DFT results

According to LDA, BaSrZrPdO6 in F-43m (remark: doubtful: the cell and its end members may not have kept one structure) has an energy of mixing from Ba2ZrPdO6 and Sr2ZrPdO6 in the Fm-3m structure of 4.112 meV/atom.